Computed values

formula	space group	functional	remark	E_f [eV/atom]
CsAsH2	Cm	SCAN+rVV10	doubtful: it includes the strain energy of another functional's geometry	-0.30
lithium superoxide	Pbca, #61	PBEsol	-	-0.96
Fe2Co3Ir7	Cmmm	HSE06	-	-0.12
BaIrO₄	C2/c, #15	optPBE-vdW	-	-1.63
Co₄Ag₅Cu₃	P3m1, #156	optB88-vdW	doubtful: it includes the strain energy of another functional's geometry	0.22
Cr₄Ga	I4/m, #87	TM	doubtful: it includes the strain energy of another functional's geometry	-0.02
Pb₄SnS₃Se₂	Cm, #8	SevenNet-0 (machine-learned potential)	-	-0.52
MgMn₂Zn₃Se₆	P6̄2m, #189	PBEsol	-	-0.49
K3RbGe2I8	Amm2	PBEsol+D3	doubtful: it includes the strain energy of another functional's geometry	-1.47
MnFe₃Co₁₀	Pm, #6	MACE-MPA-0 (machine-learned potential)	-	0.06
PbGeSi14C4	P1	r2SCAN	-	0.28
Y₃Cu₄Zn₂	C2/m, #12	vdW-DF3-opt2	doubtful: it includes the strain energy of another functional's geometry	-0.33